DFT results

hexagonal ScHfPd<sub>4</sub>Ga<sub>2</sub> (#187), Zr<sub>Hf</sub> defect, substitution level 1/4 by r2SCAN => energy of substitution -0.09 eV
hexagonal Ca<sub>2</sub>VIr<sub>3</sub> (#194), Ti<sub>V</sub> defect, substitution level 1/6 by MS-B86bl (remark: doubtful: it includes the strain energy of another functional's geometry) => energy of substitution -0.68 eV
Sc3In3AlN7 (R3m), Ti substituting for Sc (site 1 of 3), 1 in 9 by HSE06 (remark: doubtful: it includes the strain energy of another functional's geometry) => energy of substitution 1.20 eV
orthorhombic Ge<sub>3</sub>Si<sub>3</sub>C<sub>4</sub> (#44), Ga<sub>Ge</sub> defect (site 1 of 3), substitution level 1/15 by r2SCAN => energy of substitution -1.12 eV
Zr6RuTe2 (P31m), S substituting for Te, 1 in 6 by HSE06 => energy of substitution -0.38 eV
Sc9ZrIn2 (P4/mmm), Y substituting for Sc (site 1 of 4), 1 in 18 by r2SCAN+SOC => energy of substitution 0.32 eV
triclinic In<sub>6</sub>NP<sub>2</sub>As<sub>3</sub> (#1), Se<sub>As</sub> defect (site 1 of 3), substitution level 1/12 by PBEsol (remark: doubtful) => energy of substitution -0.83 eV
orthorhombic Hf<sub>3</sub>Zr<sub>6</sub>N (#36), F<sub>N</sub> defect, substitution level 1/4 by r2SCAN+SOC (remark: doubtful: it includes the strain energy of another functional's geometry) => energy of substitution -0.02 eV
orthorhombic CuPSe (#62), Ni<sub>Cu</sub> defect, substitution level 1/8 by LDA (remark: doubtful: it includes the strain energy of another functional's geometry) => energy of substitution 0.13 eV
rhombohedral TiCuAl<sub>5</sub> (#160), Mn<sub>Ti</sub> defect, substitution level 1/4 by PBEsol => energy of substitution 0.32 eV
CdI2-type SiS<sub>2</sub> (#164), Nb<sub>Si</sub> defect, substitution level 1/9 by r2SCAN+D3(BJ) => energy of substitution -0.31 eV
tetragonal Fr<sub>2</sub>ZnF<sub>4</sub> (#139), Cl<sub>F</sub> defect (next to 1 Zn), substitution level 1/20 by PET-MAD-S 1.6 (machine-learned potential) => energy of substitution 2.03 eV
zircon-type LuVO4 (I41/amd), H substituting for O, 1 in 24 by r2SCAN+D3(BJ) => energy of substitution 4.76 eV
tetragonal MgHfN<sub>2</sub> (#141), Zn<sub>Mg</sub> defect, substitution level 1/8 by TPSS (remark: doubtful: it includes the strain energy of another functional's geometry) => energy of substitution 2.33 eV
tetragonal SrCa<sub>2</sub>Cu<sub>2</sub> (#127), Hf<sub>Sr</sub> defect, substitution level 1/6 by r2SCAN+SOC (remark: doubtful: it includes the strain energy of another functional's geometry) => energy of substitution 0.80 eV
D022 NbAl3 (I4/mmm), Ru substituting for Nb, 1 in 9 by r2SCAN => energy of substitution 0.79 eV
rock-salt ScSe, I<sub>Se</sub> defect, substitution level 1/16 by r2SCAN => energy of substitution 2.63 eV
rhombohedral Y<sub>8</sub>Bi<sub>3</sub>SbTe<sub>4</sub> (#166), Br<sub>Te</sub> defect (site 1 of 2), substitution level 1/8 by PET-OMAD-S (machine-learned potential) => energy of substitution 0.58 eV
C15 NbCo<sub>2</sub> (#227), La<sub>Nb</sub> defect, substitution level 1/8 by HSE06 => energy of substitution 1.32 eV
luzonite Cu<sub>3</sub>AsS<sub>4</sub>, Sn<sub>As</sub> defect, substitution level 1/4 by LDA (remark: doubtful: it includes the strain energy of another functional's geometry) => energy of substitution -1.03 eV
rhombohedral Ir<sub>4</sub>Ni (#166), Cu<sub>Ni</sub> defect, substitution level 1/7 by PET-OMat-S (machine-learned potential) => energy of substitution 0.17 eV
orthorhombic MgZnSn (#36), In<sub>Zn</sub> defect, substitution level 1/8 by r2SCAN+rVV10 (remark: doubtful: it includes the strain energy of another functional's geometry) => energy of substitution 0.48 eV
rock-salt ZrC (Fm-3m), Ce substituting for Zr, 1 in 16 by PBEsol => energy of substitution 2.54 eV
monoclinic TaMoS<sub>3</sub>Te (#10), W<sub>Mo</sub> defect, substitution level 1/4 by r2SCAN+rVV10 => energy of substitution 0.35 eV
VZn3Ga3 (R-3m), Al substituting for Zn, 1 in 12 by PBEsol => energy of substitution 0.06 eV
hexagonal Sc<sub>3</sub>PtGa<sub>2</sub>Al<sub>3</sub> (#189), Mn<sub>Sc</sub> defect, substitution level 1/9 by r2SCAN => energy of substitution 1.80 eV
trigonal Ti<sub>6</sub>O (#163), C<sub>O</sub> defect, substitution level 1/6 by HSE06 => energy of substitution 3.76 eV
NbO (Pm-3m), Cu substituting for Nb, 1 in 12 by r2SCAN+rVV10 => energy of substitution 2.65 eV
monoclinic ScAlN<sub>2</sub> (#6), Ge<sub>Al</sub> defect (site 3 of 4), substitution level 1/8 by r2SCAN => energy of substitution 4.07 eV
rhombohedral CdHg<sub>3</sub>Te<sub>4</sub> (#160), In<sub>Hg</sub> defect (site 2 of 3), substitution level 1/12 by BEEF-vdW (remark: doubtful: it includes the strain energy of another functional's geometry) => energy of substitution -0.42 eV
rhombohedral TaNbCo<sub>3</sub>Cu (#160), Hf<sub>Ta</sub> defect, substitution level 1/4 by r2SCAN => energy of substitution -0.52 eV
4Ha-NbSe<sub>2</sub>, Hf<sub>Nb</sub> defect (site 3 of 3), substitution level 1/12 by r2SCAN+D3(BJ) => energy of substitution -0.69 eV